Simulation summary

zinc telluride (F4̄3m, No. 216), C_Te center, net charge -2 per defect, number density 1 x 10^20/cm^3, scattering by free charge carriers excluded
functional: r2SCAN + T-matrix and Boltzmann transport
remark: this method missed its lab check on dopants that give free carriers; the defect's scattering is probably a little low
relative lowering of the 300 K lattice thermal conductivity: 34 %
increase in inverse thermal conductivity at 300 K: 29 m K/kW

a-SiO₂ (4.1 OH/nm²), band of the symmetric C-H stretch of CH2 bonded to C and Si (one mode per cell) at the reacting site before the step O-H* + O-Si(nPr)Cl2* → (O)2Si(nPr)Cl* + HCl (earlier: Si(nPr)Cl3 binds at O-H and loses Cl as HCl), simulation cell of 1.5 nm²
functional: PBEsol
remark: such values missed their lab check in r2SCAN+rVV10; one small patch, and a learned potential made the glass
harmonic vibrational frequency: 2930 1/cm

intermediate of the gas-phase protolysis Co(EtCp)2 + HCl → Co(EtCp)Cl + EtCpH, doublet, whose only reacting bonds are the old Co-C and the new H-C; EtCpH: 1-ethylcyclopentadiene
functional: ωB97X-D3(BJ)
H–C distance (bond formed in the reaction): 1.15 angstrom
H-C MBO (bond formed on reaction): 0.76

CH₃NCH₂/Pt(111)
functional: detailed balance with unit sticking on optB88-vdW//rev-vdW-DF2
remark: the same calculation in rev-vdW-DF2 missed its lab check on binding energies
desorption rate constant at 200 °C, log10(k/s⁻¹): 2.6
desorption rate constant at 300 °C, log10(k/s⁻¹): 5.3
desorption rate constant at 400 °C, log10(k/s⁻¹): 7.2

F adsorbed on clean GaAs(110), coverage 22.2 nm⁻², reaction F(g) → F(surface), cell area 1.35 nm²
functional: RPBE//r2SCAN+rVV10
remark: r2SCAN+rVV10 missed its lab check on metals; a rebuilt layer, which a real surface needn't reach
avg. reaction energy, zero to current coverage: -3.90 eV

hydroxylated (1̄11) face of monoclinic-phase ZrO₂ bearing 4.5 bridging OH groups per square nanometer, surface Zr atom (bonded to 6 O, and to P of the adsorbate; 1.6 Å below the adsorbate-free surface's top heavy atom) beside intact adsorbed PH3, areal coverage of 0.75 per square nanometer
functional: r2SCAN on r2SCAN+rVV10 geometries
Bader effective charge of zirconium in the ground state: 2.61 e
net Bader charge of the core-ionized zirconium atom, core-hole charge included: 2.65 e

unsupported 6-cation-layer HfO₂ (100) slab cleaved from the antipolar Pbca phase, Miller indices referred to a 10.0 × 5.2 × 5.0 Å cell, under -3% biaxial strain, clean surfaces
functional: r2SCAN+rVV10
remark: not checked against measurements; it may have no barrier to the lower form; only metastable
interlayer separation Δz between cation planes 1 and 2 (plane 1 on the higher-vacuum-level side): 2.679 angstrom
interlayer separation Δz between cation planes 2 and 3 (plane 1 on the higher-vacuum-level side): 2.759 angstrom
interlayer separation Δz between cation planes 3 and 4 (plane 1 on the higher-vacuum-level side): 2.379 angstrom
interlayer separation Δz between cation planes 4 and 5 (plane 1 on the higher-vacuum-level side): 2.734 angstrom
interlayer separation Δz between cation planes 5 and 6 (plane 1 on the higher-vacuum-level side): 2.632 angstrom

amorphous In-Ga oxide (In:Ga = 2:1), defect-free
functional: HSE06 on r2SCAN geometries
remark: such values missed their lab check; a learned potential made the glass
mean size of the quadrupole coupling C_Q of ⁷¹Ga, highest of 8 quenched samples: 20.0 MHz
1σ quench-to-quench scatter of the mean absolute C_Q of ⁷¹Ga (8 quenched samples): 1.5 MHz